DFT results

compound & functional & remark & energy relative to the P3m1 phase [meV/atom] \\
\hline
4H-silicon carbide & r²SCAN & doubtful: it includes the strain energy of another functional's geometry & -0.79 \\